crystal & space group & case & theory & remark & result \\
\hline
LaSb2O4Cl & P4/mmm, #123 & - & PBEsol & - & orientationally averaged effective hole mass (harmonic average) 0.744 m0; polycrystalline shear modulus in the Voigt-Reuss-Hill approximation 33.54 GPa; E_VRH 88.14 GPa; single-crystal elastic constant C11 175.3 GPa; single-crystal elastic constant C12 82.45 GPa \\
KVCl6 & F-43m, #216 & -2% uniaxial strain along [111] & PBEsol & doubtful & orientationally averaged effective hole mass (harmonic average) 1.485 m0 \\
PPbF7 & P-1, #2 & - & rVV10 & doubtful & orientationally averaged effective hole mass (harmonic average) 3.579 m0 \\
ordered Cd0.75Mg0.25Se & R3m, #160 & - & BEEF-vdW & - & orientationally averaged effective hole mass (harmonic average) 0.251 m0 \\
CuPt-ordered Ga2PAs & R3m & at 2 GPa & r2SCAN & - & orientationally averaged effective hole mass (harmonic average) 0.183 m0 \\
NbOBrI2 & C2/m, #12 & - & rev-vdW-DF2 & - & orientationally averaged effective hole mass (harmonic average) 1.185 m0 \\
strontium metasilicate & Pm-3m, #221 & -1.5% biaxial strain in the (001) plane & PBEsol & doubtful & orientationally averaged effective hole mass (harmonic average) 0.876 m0 \\
GeSc2S4 & C2/m, #12 & - & r2SCAN & - & orientationally averaged effective hole mass (harmonic average) 0.831 m0 \\